Relaxed structures from a DFT study of interstitial O near the interface of SiO2 on 4H-SiC(11-20)

They can include metastable forms and reference structures, such as a clean host or a free molecule. Learned potentials proposed many of the starting structures, and made any amorphous part.

A periodic cell (C80H4O58Si106, charge -2), relaxed in r2SCAN:
248
Lattice="10.6618 0 0 0 10.0772 0 0.455 0.5969 26.1351" pbc="T T T"
C 8.051 2.121 0.519
Si 2.762 0.173 0.611
C 2.792 2.099 0.585
C 6.365 9.53 0.623
Si 8.065 0.233 0.708
Si 4.534 5.212 0.723
C 4.517 7.098 0.664
C 10.005 7.239 0.739
Si 6.309 7.636 0.661
Si 0.989 2.66 0.78
Si 6.289 2.74 0.771
C 0.903 4.557 0.79
C 6.304 4.613 0.809
Si 9.887 5.368 0.773
C 1.04 9.53 0.753
Si 1.129 7.688 0.885
Si 8.989 2.746 2.126
Si 0.09 0.198 2.221
Si 5.416 0.168 2.172
Si 3.667 2.689 2.184
C 3.66 4.575 2.249
C 7.24 7.127 2.221
Si 3.69 7.738 2.249
Si 9.015 7.794 2.231
C 3.641 9.64 2.193
C 8.975 9.682 2.228
C 0.091 2.081 2.278
C 5.431 2.058 2.269
C 8.997 4.64 2.261
Si 1.886 5.189 2.288
Si 7.22 5.243 2.3
C 1.953 7.06 2.368
Si 2.776 0.194 3.749
C 2.771 2.086 3.746
C 8.112 2.114 3.723
C 6.334 9.64 3.732
Si 8.105 0.22 3.762
Si 0.989 2.707 3.801
Si 6.329 2.707 3.786
C 0.997 4.589 3.819
C 6.329 4.598 3.812
Si 4.557 5.225 3.784
Si 9.889 5.237 3.799
C 4.589 7.126 3.773
C 9.893 7.141 3.778
Si 1.015 7.747 3.82
Si 6.357 7.756 3.765
C 1.002 9.636 3.762
Si 0.121 0.198 5.313
Si 5.451 0.196 5.293
C 0.115 2.089 5.334
C 5.451 2.089 5.322
Si 3.671 2.713 5.298
Si 9.003 2.722 5.296
C 3.675 4.604 5.321
C 9.006 4.609 5.328
Si 1.9 5.233 5.338
Si 7.23 5.237 5.333
C 1.909 7.129 5.339
C 7.24 7.133 5.306
Si 3.687 7.754 5.31
Si 9.012 7.763 5.316
C 3.674 9.643 5.292
C 9 9.655 5.301
Si 2.795 0.2 6.846
C 2.791 2.096 6.841
C 8.122 2.099 6.844
C 4.581 7.135 6.84
C 9.91 7.139 6.847
Si 6.356 7.76 6.846
C 6.348 9.649 6.834
Si 8.125 0.205 6.85
Si 1.012 2.719 6.871
Si 6.344 2.72 6.863
C 1.019 4.607 6.869
C 6.349 4.609 6.865
Si 4.574 5.239 6.858
Si 9.906 5.242 6.861
Si 1.026 7.76 6.866
C 1.017 9.649 6.85
Si 5.468 0.205 8.388
Si 10.799 0.208 8.403
C 5.464 2.1 8.4
C 10.793 2.102 8.411
Si 3.685 2.724 8.387
Si 9.017 2.726 8.397
C 3.694 4.612 8.392
C 9.024 4.614 8.39
Si 1.918 5.245 8.405
Si 7.249 5.245 8.398
C 1.924 7.14 8.38
C 7.254 7.141 8.375
Si 3.7 7.76 8.385
Si 9.03 7.765 8.392
C 3.692 9.651 8.379
C 9.021 9.655 8.385
C 2.802 2.101 9.914
C 8.132 2.104 9.938
Si 6.357 2.729 9.95
C 1.042 4.616 9.938
C 6.37 4.617 9.931
Si 4.594 5.249 9.937
Si 9.931 5.248 9.926
C 4.603 7.141 9.904
C 9.936 7.144 9.912
Si 1.049 7.768 9.926
Si 6.378 7.766 9.922
C 1.032 9.662 9.933
C 6.364 9.658 9.919
Si 2.811 10.282 9.934
Si 8.142 10.286 9.937
Si 1.025 2.73 9.962
C 7.305 7.148 11.433
C 1.938 7.157 11.426
C 5.468 2.113 11.49
C 10.792 2.111 11.511
Si 3.689 2.734 11.454
Si 9.026 2.733 11.485
C 3.717 4.618 11.469
C 9.052 4.619 11.452
Si 1.945 5.268 11.485
Si 7.278 5.253 11.464
Si 3.718 7.753 11.459
Si 9.077 7.772 11.469
C 3.709 9.649 11.464
C 9.042 9.663 11.463
Si 5.477 10.296 11.471
Si 10.816 10.291 11.497
C 2.76 2.085 12.925
C 4.687 7.123 12.931
C 8.12 2.098 13.03
C 1.093 4.641 13.024
C 6.408 4.626 13.011
Si 4.622 5.243 13.023
Si 9.983 5.274 12.972
C 9.977 7.155 12.995
Si 6.415 7.79 12.959
C 1.036 9.665 13.031
C 6.384 9.681 12.98
Si 2.795 10.281 13.003
Si 8.155 10.273 13.02
Si 6.36 2.741 13.053
Si 1.038 2.776 13.06
Si 1.121 7.766 13.054
Si 3.598 2.666 14.446
C 2.13 7.148 14.386
Si 9.013 2.796 14.491
C 9.076 4.67 14.483
Si 7.34 5.363 14.478
C 7.305 7.221 14.496
Si 3.786 7.728 14.456
Si 9.078 7.747 14.541
C 3.781 9.595 14.463
C 9.084 9.603 14.513
C 5.38 2.08 14.577
C 10.752 2.12 14.59
C 3.776 4.544 14.58
Si 2.034 5.39 14.558
Si 5.513 10.26 14.552
Si 10.786 10.301 14.555
H 8.57 9.973 15.409
H 2.869 2.231 15.644
O 1.012 5.095 15.805
O 6.496 5.052 15.829
O 4.766 7.334 15.758
O 6.251 9.505 15.819
O 3.348 9.896 15.819
O 5.514 2.747 15.883
Si 10.081 5.384 15.915
O 9.731 6.983 15.872
O 8.526 2.403 16.029
O 0.394 2.527 15.99
Si 5.042 4.352 15.969
Si 6.309 7.853 15.965
O 0.731 9.85 15.986
Si 2.094 9.555 16.783
Si 9.772 2.89 17.001
O 9.651 4.517 17.225
O 4.506 4.759 17.42
O 6.941 7.478 17.418
O 1.951 8.058 17.419
O 2.365 0.525 17.979
O 9.869 2.223 18.428
O 3.625 2.774 18.715
Si 4.582 4.054 18.869
Si 7.225 8.03 18.924
Si 1.931 7.783 19.017
O 8.713 8.673 18.962
Si 2.988 1.377 19.196
O 6.127 3.731 19.226
O 6.016 9.06 19.215
O 3.416 8.239 19.473
O 1.766 6.273 19.587
O 0.678 8.629 19.588
O 4.206 0.594 19.915
O 4.051 5.086 19.982
Si 4.626 9.139 20.032
Si 9.867 9.083 20.044
Si 9.645 2.115 20.05
O 7.147 6.96 20.136
O 1.759 1.626 20.176
O 8.069 2.395 20.342
O 9.819 0.551 20.351
Si 6.902 3.444 20.63
Si 2.679 5.526 20.726
O 10.61 2.986 20.955
O 7.613 4.747 21.277
O 1.97 4.264 21.375
Si 1.604 2.641 21.467
O 9.549 8.399 21.461
O 4.838 8.629 21.548
Si 7.113 6.231 21.584
O 5.787 3 21.681
O 3.074 6.605 21.899
O 3.296 2.205 21.954
O 5.628 6.234 22.231
Si 4.441 7.315 22.399
Si 4.716 2.257 22.627
O 8.023 6.916 22.751
Si 8.795 8.336 22.864
O 1.082 2.07 22.961
O 5.548 0.901 23.058
O 7.735 9.524 23.182
Si 6.909 0.661 23.894
O 7.853 1.994 23.925
O 4.352 7.817 23.936
O 9.96 3.629 24.025
O 9.973 8.289 23.993
O 4.581 3.06 24.052
Si 0.8 3.033 24.186
O 2.131 4.006 24.382
O 7.552 4.553 24.432
Si 8.541 3.239 24.702
Si 3.584 3.708 25.109
Si 3.915 8.341 25.38
Si 10.239 8.999 25.405
O 6.346 10.466 25.42
Si 7.747 5.788 25.49
O 7.421 7.417 25.475
O 0.925 9.954 25.523
O 3.8 9.978 25.477
O 9.11 10.15 25.532
O 4.224 5.147 25.566
O 0.685 2.456 25.707
O 9.36 5.648 25.661
O 2.426 7.739 25.715
H 5.962 2.899 25.754
H 1.881 5.541 26.05

A periodic cell (C80H4O58Si106, charge -1, net moment 1 μB), relaxed in r2SCAN:
248
Lattice="10.6618 0 0 0 10.0772 0 0.455 0.5969 26.1351" pbc="T T T"
C 8.051 2.121 0.519
Si 2.762 0.174 0.611
C 2.793 2.099 0.585
C 6.366 9.53 0.621
Si 8.065 0.233 0.706
Si 4.535 5.213 0.722
C 4.517 7.099 0.665
C 10.005 7.239 0.739
Si 6.309 7.636 0.659
Si 0.99 2.661 0.781
Si 6.289 2.739 0.769
C 0.903 4.557 0.792
C 6.303 4.612 0.809
Si 9.887 5.368 0.772
C 1.04 9.53 0.755
Si 1.128 7.688 0.886
Si 8.989 2.746 2.123
Si 0.089 0.198 2.22
Si 5.416 0.167 2.169
Si 3.668 2.689 2.181
C 7.239 7.127 2.223
Si 3.689 7.738 2.248
Si 9.013 7.793 2.229
C 3.64 9.64 2.195
C 8.975 9.681 2.228
C 0.091 2.081 2.28
C 5.431 2.057 2.27
C 3.659 4.575 2.251
C 8.997 4.639 2.263
Si 1.886 5.189 2.288
Si 7.219 5.242 2.298
C 1.952 7.059 2.371
Si 2.776 0.193 3.747
C 2.771 2.085 3.748
C 8.111 2.112 3.725
C 6.333 9.639 3.733
Si 8.104 0.219 3.759
Si 0.989 2.706 3.799
Si 6.329 2.705 3.783
C 0.996 4.588 3.822
C 6.329 4.596 3.814
Si 4.557 5.223 3.782
Si 9.888 5.236 3.797
C 4.588 7.125 3.777
C 9.892 7.139 3.782
Si 1.013 7.746 3.82
Si 6.356 7.755 3.763
C 1.001 9.635 3.765
Si 0.119 0.196 5.311
Si 5.45 0.194 5.289
C 0.114 2.087 5.337
C 5.45 2.087 5.324
Si 3.671 2.71 5.294
Si 9.002 2.72 5.292
C 3.674 4.601 5.323
C 9.005 4.607 5.331
Si 1.899 5.231 5.336
Si 7.229 5.235 5.33
C 1.908 7.127 5.346
C 7.238 7.131 5.31
Si 3.685 7.752 5.309
Si 9.009 7.761 5.314
C 3.673 9.641 5.295
C 8.999 9.653 5.304
Si 2.794 0.198 6.842
Si 8.123 0.203 6.846
C 2.79 2.093 6.843
C 8.12 2.097 6.847
C 4.578 7.132 6.845
Si 6.353 7.758 6.844
C 6.346 9.646 6.837
Si 1.011 2.716 6.866
Si 6.343 2.717 6.859
C 1.017 4.605 6.873
C 6.348 4.606 6.867
Si 4.573 5.236 6.854
Si 9.904 5.239 6.858
C 9.907 7.137 6.852
Si 1.023 7.758 6.866
C 1.015 9.646 6.855
Si 5.466 0.202 8.384
Si 10.796 0.205 8.398
C 5.462 2.097 8.403
C 10.791 2.098 8.413
Si 3.684 2.719 8.382
Si 9.015 2.722 8.393
C 3.693 4.608 8.395
C 9.023 4.611 8.394
Si 1.917 5.239 8.401
Si 7.247 5.241 8.394
C 1.921 7.136 8.394
C 7.25 7.137 8.381
Si 3.697 7.758 8.383
Si 9.025 7.763 8.388
C 3.689 9.647 8.383
C 9.018 9.652 8.389
C 2.801 2.096 9.916
C 8.13 2.102 9.941
Si 6.355 2.724 9.945
C 1.039 4.611 9.942
C 6.369 4.612 9.934
Si 4.594 5.242 9.93
Si 9.926 5.244 9.923
C 4.598 7.136 9.911
C 9.928 7.14 9.921
Si 1.04 7.766 9.926
Si 6.373 7.764 9.918
C 1.029 9.656 9.939
C 6.36 9.654 9.923
Si 2.808 10.279 9.928
Si 8.137 10.284 9.932
Si 1.023 2.723 9.954
Si 3.69 2.723 11.448
C 1.94 7.146 11.446
C 7.288 7.143 11.444
C 5.468 2.108 11.494
C 10.788 2.107 11.51
Si 9.021 2.729 11.483
C 3.717 4.61 11.469
C 9.051 4.617 11.458
Si 1.946 5.248 11.474
Si 7.274 5.246 11.461
Si 3.719 7.754 11.451
Si 9.06 7.773 11.463
C 3.706 9.643 11.467
C 9.035 9.661 11.467
Si 5.476 10.293 11.468
Si 10.807 10.291 11.489
C 2.76 2.075 12.925
C 4.658 7.109 12.945
C 8.12 2.099 13.037
Si 1.035 2.755 13.049
C 1.094 4.627 13.023
C 6.408 4.621 13.015
Si 4.626 5.219 13.017
Si 9.975 5.267 12.973
C 9.964 7.153 13.001
Si 1.07 7.79 13.003
Si 6.41 7.789 12.967
C 1.029 9.666 13.037
C 6.378 9.676 12.985
Si 2.796 10.276 12.999
Si 8.151 10.275 13.02
Si 6.36 2.734 13.052
C 2.168 7.099 14.315
Si 3.604 2.639 14.447
Si 9.013 2.797 14.499
C 9.079 4.675 14.492
Si 2.04 5.293 14.544
Si 7.337 5.36 14.483
C 7.296 7.218 14.505
Si 3.847 7.754 14.484
Si 9.062 7.758 14.545
C 3.78 9.6 14.475
C 9.078 9.611 14.518
C 5.386 2.074 14.579
C 10.755 2.127 14.586
C 3.778 4.521 14.579
Si 5.522 10.26 14.559
Si 10.778 10.312 14.56
H 8.564 9.98 15.413
H 2.875 2.214 15.649
O 6.489 5.048 15.83
O 1.026 5.185 15.81
O 4.771 7.335 15.788
O 6.253 9.502 15.826
O 3.354 9.894 15.831
O 5.517 2.736 15.885
Si 10.074 5.402 15.921
O 9.744 7.005 15.865
O 8.546 2.409 16.042
O 0.413 2.568 15.971
Si 5.043 4.336 15.985
Si 6.326 7.854 15.991
O 0.749 9.837 15.971
Si 2.099 9.586 16.81
Si 9.794 2.901 17.01
O 9.675 4.531 17.228
O 4.492 4.754 17.419
O 6.96 7.465 17.426
O 1.97 8.065 17.392
O 2.361 0.56 17.984
O 9.912 2.229 18.428
O 3.611 2.794 18.735
Si 4.58 4.066 18.884
Si 7.225 8.033 18.94
Si 1.928 7.786 19.005
O 8.705 8.687 18.961
Si 2.99 1.393 19.223
O 6.126 3.743 19.22
O 6.001 9.053 19.191
O 3.401 8.266 19.461
O 0.664 8.636 19.539
O 1.767 6.279 19.573
O 4.219 0.605 19.909
O 4.056 5.116 19.979
Si 4.624 9.145 20.03
Si 9.865 9.089 20.042
Si 9.658 2.122 20.054
O 7.145 6.968 20.147
O 1.754 1.615 20.194
O 9.819 0.557 20.348
O 8.079 2.412 20.308
Si 6.908 3.45 20.624
Si 2.678 5.538 20.726
O 10.616 2.994 20.961
O 7.615 4.752 21.274
O 1.977 4.269 21.363
Si 1.611 2.646 21.478
O 9.562 8.397 21.455
O 4.841 8.627 21.538
Si 7.112 6.232 21.596
O 5.794 2.995 21.67
O 3.306 2.216 21.944
O 3.069 6.621 21.893
O 5.625 6.236 22.236
Si 4.44 7.319 22.4
Si 4.724 2.261 22.626
O 8.028 6.92 22.752
Si 8.804 8.339 22.861
O 1.091 2.073 22.966
O 5.55 0.902 23.055
O 7.742 9.528 23.172
Si 6.913 0.66 23.891
O 7.854 1.995 23.923
O 4.35 7.826 23.934
O 4.583 3.066 24.047
O 9.961 3.629 24.023
O 9.98 8.293 23.99
Si 0.8 3.036 24.19
O 2.131 4.009 24.384
O 7.551 4.554 24.431
Si 8.542 3.24 24.7
Si 3.585 3.71 25.107
Si 3.914 8.344 25.381
Si 10.241 9.001 25.404
O 6.348 10.461 25.417
Si 7.747 5.788 25.49
O 7.422 7.417 25.475
O 0.927 9.955 25.527
O 3.801 9.981 25.478
O 9.111 10.149 25.532
O 4.224 5.149 25.566
O 0.684 2.457 25.711
O 9.36 5.646 25.662
O 2.427 7.739 25.718
H 5.96 2.894 25.755
H 1.882 5.541 26.052

A periodic cell (C80H4O58Si106, charge -2), relaxed in r2SCAN:
248
Lattice="10.6618 0 0 0 10.0772 0 0.455 0.5969 26.1351" pbc="T T T"
C 8.088 2.113 0.521
Si 2.799 0.144 0.59
C 2.825 2.078 0.56
C 6.396 9.525 0.631
Si 8.099 0.216 0.716
Si 1.014 2.628 0.736
Si 4.564 5.202 0.736
C 4.543 7.082 0.674
C 10.036 7.221 0.735
Si 6.329 7.629 0.667
C 1.073 9.51 0.733
Si 6.32 2.729 0.771
C 0.92 4.528 0.763
C 6.326 4.601 0.811
Si 9.907 5.352 0.772
Si 1.161 7.666 0.873
Si 9.012 2.727 2.124
Si 5.437 0.149 2.17
Si 0.116 0.17 2.207
C 0.114 2.054 2.237
Si 3.688 2.666 2.173
C 3.676 4.55 2.243
C 7.262 7.109 2.22
Si 3.708 7.715 2.248
Si 9.038 7.771 2.229
C 3.662 9.618 2.181
C 9.003 9.658 2.225
C 5.452 2.038 2.257
C 9.018 4.619 2.257
Si 1.901 5.161 2.275
Si 7.241 5.225 2.301
C 1.972 7.032 2.357
Si 2.792 0.166 3.737
C 2.786 2.058 3.727
C 8.127 2.087 3.71
C 1.019 9.607 3.746
C 6.349 9.614 3.724
Si 8.121 0.193 3.756
Si 1.004 2.677 3.777
Si 6.344 2.681 3.779
C 1.009 4.559 3.803
C 6.343 4.572 3.805
Si 4.57 5.197 3.782
Si 9.903 5.21 3.796
C 4.604 7.098 3.769
C 9.909 7.112 3.773
Si 1.029 7.717 3.811
Si 6.372 7.73 3.764
Si 0.129 0.165 5.299
Si 5.46 0.164 5.285
C 0.123 2.055 5.306
C 5.458 2.058 5.307
Si 3.679 2.68 5.286
Si 9.012 2.69 5.285
C 3.682 4.57 5.31
C 9.014 4.577 5.318
Si 1.907 5.199 5.328
Si 7.238 5.205 5.331
C 1.918 7.096 5.327
C 7.25 7.101 5.301
Si 3.695 7.721 5.305
Si 9.02 7.73 5.311
C 3.683 9.611 5.279
C 9.009 9.622 5.291
Si 2.797 0.163 6.832
Si 8.127 0.168 6.839
C 2.792 2.058 6.821
C 8.123 2.062 6.824
C 4.584 7.097 6.831
C 9.912 7.102 6.839
Si 6.358 7.723 6.842
C 1.019 9.611 6.832
C 6.35 9.612 6.822
Si 1.014 2.682 6.852
Si 6.346 2.683 6.852
C 1.02 4.57 6.853
C 6.351 4.572 6.856
Si 4.576 5.202 6.853
Si 9.908 5.205 6.856
Si 1.028 7.722 6.855
C 5.459 2.058 8.382
C 10.788 2.059 8.384
Si 3.681 2.681 8.373
Si 9.013 2.684 8.381
C 3.69 4.57 8.38
C 9.02 4.572 8.379
Si 1.914 5.202 8.396
Si 7.245 5.203 8.396
C 1.92 7.097 8.366
C 7.25 7.098 8.369
Si 3.696 7.718 8.377
Si 9.026 7.723 8.386
C 3.687 9.608 8.364
C 9.016 9.612 8.37
Si 5.463 10.24 8.377
Si 10.794 10.243 8.385
C 2.791 2.053 9.891
C 8.121 2.057 9.911
Si 1.015 2.682 9.94
Si 6.346 2.682 9.935
C 1.031 4.568 9.921
C 6.36 4.571 9.924
Si 4.583 5.202 9.93
Si 9.92 5.202 9.92
C 4.593 7.094 9.893
C 9.925 7.097 9.903
Si 1.038 7.721 9.913
Si 6.367 7.719 9.919
C 1.021 9.614 9.91
C 6.352 9.611 9.905
Si 2.799 10.235 9.919
Si 8.13 10.238 9.922
Si 3.673 2.682 11.435
C 9.034 4.567 11.442
C 1.921 7.103 11.408
C 7.288 7.097 11.431
Si 3.701 7.701 11.448
C 3.691 9.596 11.445
C 9.022 9.61 11.444
C 5.451 2.062 11.467
C 10.775 2.058 11.478
Si 9.01 2.681 11.459
C 3.7 4.566 11.456
Si 1.927 5.216 11.475
Si 7.261 5.203 11.467
Si 9.059 7.72 11.463
Si 5.457 10.243 11.456
Si 10.797 10.238 11.473
C 2.739 2.027 12.896
C 4.666 7.062 12.918
C 8.094 2.04 12.989
Si 1.02 2.719 13.026
Si 6.337 2.686 13.033
C 1.067 4.584 13.007
C 6.385 4.572 13.014
Si 4.597 5.184 13.018
Si 9.956 5.219 12.97
C 9.951 7.098 12.99
Si 1.098 7.708 13.034
Si 6.391 7.733 12.961
C 1.012 9.603 12.995
C 6.352 9.624 12.966
Si 2.769 10.222 12.987
Si 8.125 10.214 13.001
Si 3.572 2.597 14.422
Si 8.99 2.735 14.436
C 2.108 7.086 14.359
Si 3.761 7.673 14.438
C 5.359 2.024 14.546
C 10.727 2.047 14.53
C 9.04 4.609 14.481
Si 2.006 5.33 14.549
Si 7.295 5.304 14.505
C 7.269 7.164 14.513
Si 9.047 7.684 14.543
C 3.737 9.538 14.455
C 9.05 9.541 14.487
Si 5.468 10.207 14.538
Si 10.76 10.225 14.519
C 3.743 4.477 14.568
H 8.549 9.923 15.384
H 2.863 2.127 15.62
O 4.733 7.282 15.745
O 5.504 2.682 15.85
O 0.982 5.018 15.784
O 6.216 9.471 15.803
O 3.27 9.765 15.811
O 0.379 2.45 15.925
O 6.43 5.006 15.86
Si 10.059 5.31 15.922
O 9.687 6.904 15.873
O 0.691 9.745 15.931
O 8.494 2.316 15.962
Si 4.986 4.266 15.97
Si 6.262 7.824 15.976
Si 2.012 9.239 16.727
Si 9.754 2.778 16.915
O 9.644 4.392 17.215
O 1.763 7.702 17.293
O 4.343 4.567 17.406
O 6.848 7.512 17.465
O 2.275 9.821 18.191
O 9.817 1.993 18.295
Si 1.885 8.163 18.894
Si 7.113 8.161 18.939
Si 4.509 4.193 18.957
O 8.573 8.85 18.964
O 4.135 2.636 19.163
O 5.902 9.203 19.218
O 6.05 4.388 19.394
O 3.477 8.006 19.442
O 0.526 8.883 19.539
O 1.491 6.683 19.724
Si 9.329 2.092 19.828
O 7.785 2.534 19.889
O 3.603 5.094 19.901
Si 9.745 9.198 20.046
Si 4.529 9.025 20.062
O 1.76 2.156 20.206
O 7.091 7.12 20.185
Si 3.335 1.832 20.298
O 3.823 10.42 20.305
O 9.542 0.663 20.496
Si 6.95 3.726 20.555
O 10.13 3.189 20.69
Si 2.389 5.809 20.697
O 7.84 4.897 21.217
Si 0.969 3.103 21.253
O 1.526 4.602 21.387
O 9.514 8.418 21.437
O 4.919 8.494 21.547
Si 7.149 6.307 21.579
O 3.685 2.324 21.817
O 6.089 3.178 21.787
O 3.054 6.598 21.983
O 5.656 6.116 22.21
Si 4.475 7.219 22.412
O 1.003 2.371 22.726
Si 5.036 2.371 22.664
O 8.002 6.96 22.803
Si 8.841 8.339 22.868
O 5.732 0.962 23.043
O 7.825 9.542 23.22
Si 7.049 0.676 23.934
O 7.996 2.005 23.943
O 4.438 7.745 23.956
O 10.033 8.273 23.981
Si 0.849 3.144 24.124
O 4.653 3.076 24.061
O 10.006 3.744 24.052
O 2.221 4.027 24.33
O 7.57 4.549 24.439
Si 8.606 3.277 24.734
Si 3.638 3.712 25.114
Si 3.957 8.302 25.371
Si 10.272 8.975 25.401
O 6.406 10.503 25.428
Si 7.753 5.794 25.49
O 7.436 7.42 25.478
O 0.956 9.933 25.506
O 3.847 9.946 25.458
O 9.141 10.126 25.541
O 0.768 2.446 25.598
O 4.264 5.147 25.569
O 9.364 5.656 25.669
O 2.459 7.717 25.701
H 6.002 2.889 25.751
H 1.898 5.53 26.03

A periodic cell (C80H4O58Si106, charge -1, net moment 1 μB), relaxed in r2SCAN:
248
Lattice="10.6618 0 0 0 10.0772 0 0.455 0.5969 26.1351" pbc="T T T"
C 8.089 2.135 0.537
Si 2.787 0.174 0.628
C 2.784 2.094 0.627
C 6.408 9.536 0.612
Si 8.108 0.231 0.71
Si 4.557 5.196 0.713
C 4.535 7.089 0.652
C 10.037 7.24 0.733
Si 6.327 7.642 0.656
Si 0.987 2.643 0.768
Si 6.317 2.742 0.77
C 0.914 4.544 0.781
C 6.322 4.615 0.821
Si 9.907 5.372 0.783
C 1.071 9.528 0.759
Si 1.158 7.685 0.888
Si 9.004 2.743 2.139
Si 0.112 0.184 2.221
Si 5.441 0.163 2.158
Si 3.68 2.681 2.194
C 3.674 4.565 2.241
C 7.261 7.121 2.216
Si 3.71 7.723 2.243
Si 9.037 7.786 2.224
C 3.668 9.627 2.198
C 9.002 9.671 2.231
C 0.099 2.067 2.266
C 5.447 2.052 2.261
C 9.017 4.634 2.27
Si 1.901 5.174 2.282
Si 7.239 5.238 2.305
C 1.973 7.044 2.369
Si 2.798 0.175 3.748
C 8.125 2.098 3.727
C 6.353 9.625 3.724
Si 8.123 0.204 3.758
C 2.788 2.067 3.75
Si 1.006 2.688 3.789
Si 6.344 2.691 3.782
C 1.013 4.57 3.816
C 6.345 4.581 3.813
Si 4.574 5.208 3.778
Si 9.906 5.222 3.802
C 4.608 7.108 3.77
C 9.912 7.124 3.777
Si 1.032 7.728 3.819
Si 6.376 7.741 3.759
C 1.024 9.618 3.76
Si 0.135 0.173 5.304
Si 5.466 0.172 5.284
C 0.128 2.063 5.319
C 5.464 2.065 5.319
Si 3.686 2.688 5.295
Si 9.017 2.698 5.292
C 3.69 4.578 5.317
C 9.021 4.586 5.33
Si 1.916 5.208 5.333
Si 7.244 5.213 5.332
C 1.925 7.103 5.341
C 7.255 7.11 5.304
Si 3.703 7.728 5.304
Si 9.026 7.739 5.311
C 3.691 9.617 5.291
C 9.015 9.63 5.298
Si 2.807 0.168 6.836
Si 8.136 0.174 6.84
C 2.804 2.063 6.836
C 8.134 2.068 6.841
Si 1.026 2.687 6.85
C 4.593 7.101 6.836
C 9.922 7.108 6.847
Si 6.368 7.729 6.84
C 1.029 9.616 6.843
C 6.359 9.617 6.829
Si 6.357 2.688 6.856
C 1.032 4.576 6.867
C 6.362 4.577 6.866
Si 4.587 5.206 6.853
Si 9.918 5.211 6.858
Si 1.038 7.728 6.863
C 5.476 2.06 8.396
C 10.804 2.062 8.383
Si 3.699 2.682 8.376
Si 9.028 2.687 8.387
C 3.705 4.571 8.392
C 9.035 4.576 8.391
Si 1.93 5.205 8.399
Si 7.259 5.206 8.396
C 1.933 7.1 8.391
C 7.263 7.101 8.375
Si 3.709 7.721 8.373
Si 9.038 7.728 8.384
C 3.699 9.609 8.373
C 9.027 9.617 8.379
Si 5.475 10.243 8.378
Si 10.805 10.245 8.384
C 2.817 2.051 9.905
C 8.139 2.061 9.932
Si 1.039 2.683 9.915
Si 6.366 2.681 9.943
C 1.051 4.571 9.938
C 6.379 4.569 9.935
Si 4.603 5.196 9.933
Si 9.935 5.203 9.923
C 4.607 7.09 9.896
C 9.938 7.1 9.914
Si 1.05 7.721 9.927
Si 6.382 7.721 9.913
C 1.034 9.611 9.92
C 6.363 9.611 9.916
Si 2.812 10.234 9.918
Si 8.14 10.243 9.921
C 10.799 2.063 11.436
Si 3.707 2.668 11.446
C 7.298 7.095 11.437
Si 3.725 7.7 11.43
C 5.491 2.056 11.496
Si 9.036 2.684 11.473
C 3.722 4.549 11.473
C 9.059 4.571 11.456
Si 1.956 5.201 11.481
Si 7.278 5.197 11.468
C 1.95 7.092 11.453
Si 9.068 7.729 11.457
C 3.701 9.592 11.456
C 9.025 9.617 11.454
Si 5.468 10.241 11.462
Si 10.804 10.243 11.46
C 2.763 2.021 12.916
Si 1.041 2.718 12.94
C 4.668 7.018 12.898
C 1.104 4.605 13.047
C 6.408 4.555 13.023
Si 4.62 5.137 13.034
Si 9.976 5.224 12.974
C 9.969 7.106 12.993
Si 1.092 7.721 13.012
Si 6.404 7.724 12.956
C 1.019 9.599 12.996
C 6.333 9.618 12.988
Si 2.784 10.216 12.994
Si 8.115 10.229 13
C 8.179 2.05 13.056
Si 6.396 2.674 13.065
Si 3.863 7.655 14.395
C 10.888 2.002 14.505
Si 3.601 2.567 14.455
Si 9.102 2.758 14.535
C 9.085 4.619 14.486
Si 7.322 5.28 14.499
C 7.279 7.139 14.496
C 2.086 7.172 14.53
Si 9.034 7.699 14.523
C 3.735 9.498 14.483
C 9.002 9.548 14.469
Si 10.716 10.18 14.51
C 5.404 2.015 14.566
C 3.75 4.465 14.636
Si 1.995 5.281 14.642
Si 5.469 10.194 14.585
H 8.525 9.925 15.382
O 0.892 2.466 15.561
H 3 1.965 15.657
O 4.763 7.218 15.717
O 9.732 6.961 15.835
O 3.086 9.431 15.814
O 6.21 9.423 15.835
O 5.533 2.646 15.882
O 6.478 4.965 15.854
O 0.95 5.073 15.874
Si 10.01 5.343 15.948
O 0.589 9.442 15.853
O 8.625 2.35 16.03
Si 5.042 4.232 16.047
Si 6.295 7.773 15.973
Si 1.796 8.37 15.972
O 9.425 4.609 17.238
O 1.648 7.563 17.346
O 6.889 7.387 17.422
Si 9.112 3.005 17.472
O 4.498 4.553 17.509
O 10.215 2.249 18.338
O 7.969 2.829 18.585
Si 1.684 7.817 18.949
Si 7.134 8.029 18.909
O 8.596 8.711 18.89
Si 4.547 4.265 19.104
O 5.84 8.984 19.132
O 3.25 8.12 19.191
O 0.581 8.947 19.284
O 3.787 2.893 19.37
O 6.042 4.215 19.649
O 3.812 10.499 19.631
Si 9.067 2.234 19.775
Si 4.394 9.039 19.847
O 3.723 5.423 19.856
O 1.361 6.519 19.866
Si 9.768 9.262 19.894
O 7.147 7.005 20.148
O 9.457 0.699 20.175
Si 3.216 1.73 20.299
O 1.618 1.839 20.335
O 10.054 3.22 20.704
Si 2.425 5.688 20.779
O 7.728 2.313 20.867
Si 6.831 3.618 20.952
Si 0.859 2.947 21.239
O 1.721 4.34 21.299
O 9.722 8.537 21.348
O 4.535 8.631 21.404
O 7.708 4.863 21.497
Si 7.154 6.351 21.626
O 3.664 1.753 21.852
O 2.982 6.562 22.044
O 5.659 3.392 22.05
O 5.645 6.395 22.225
Si 4.361 7.356 22.381
O 8.12 7.072 22.708
Si 4.909 2.181 22.756
O 0.93 2.342 22.776
Si 8.996 8.422 22.77
O 5.855 0.909 23.002
O 7.994 9.622 23.147
Si 7.163 0.687 23.909
O 4.353 7.911 23.903
O 10.136 8.321 23.938
O 8.04 2.048 23.974
Si 0.825 3.158 24.147
O 10.015 3.823 24.09
O 4.406 2.712 24.19
O 2.192 4.049 24.354
O 7.563 4.585 24.453
Si 8.618 3.329 24.749
Si 3.582 3.659 25.16
Si 3.94 8.364 25.374
Si 10.299 8.996 25.385
O 6.46 10.475 25.384
O 4.309 5.077 25.536
Si 7.748 5.819 25.506
O 7.427 7.438 25.463
O 0.973 9.962 25.527
O 3.854 10.001 25.496
O 9.156 10.133 25.538
O 0.745 2.464 25.628
H 6.004 2.897 25.744
O 9.354 5.685 25.692
O 2.457 7.747 25.714
H 1.892 5.533 26.041
